DFT results

- fluorinated wurtzite-phase ZnO(10-10) carrying 11.9 F/nm², surface F atom (bonded to 3 Zn; 3.0 Å below the adsorbate-free surface's top heavy atom) beside reacted HF (split into F (on Zn) and H (on O)), adsorbate coverage of 0.75 per nm²: PBEsol ΔSCF on r²SCAN+rVV10 geometries (remark: its lab check passed, but had no case like this; the surface is metastable, as it has a lower form; other products may be lower) binding energy Eb of the fluorine 1s level with respect to the vacuum level of the surface without adsorbates (calibrated to one measured line) 691.27 eV
- GaAlSb2 (P-4m2, tetragonal), interstitial H, atomically ordered alloy: r²SCAN+rVV10 with HSE06 band edges (remark: a lower state may be missing) most positive thermodynamically stable charge state 1 e, lowest stable charge state -1 e
- hydroxylated (101) surface of α-cristobalite SiO2, 4.9 OH nm⁻², all single silanols, reaction O-H* + Ni(EtCp)2 → O-Ni(EtCp)* + EtCpH (first ligand exchange), A = 1.63 nm² per surface cell: r²SCAN+rVV10 d(H–C) at the TS (bond formed) 1.34 Å, d(Ni–O) at the TS (bond formed) 2.06 Å, d(O–H) at the TS (bond cleaved) 1.30 Å, length of the shortest of 5 scissile Ni–C bonds in the TS geometry 2.17 Å, TS bond length r(Ni–C), longest of 5 bonds broken in the reaction 3.02 Å, minimum possible magnitude of the imaginary frequency at the saddle point 1016 cm-1
- H-covered Si(001)-2×1, reaction CH3(g) + H* → CH4(g) (abstraction by a radical) at a surface Ge atom next to Si, 2.36 nm² cell: RPBE//r²SCAN+rVV10 (remark: not checked against measurements) adsorption energy prior to reaction (negative values indicate binding) 0.13 eV, E(separated products) − E(separated reactants) -1.62 eV, reaction energy ΔEr before product desorption, referenced to the separated reactants -1.50 eV, desorption energy of the gas-phase product -0.12 eV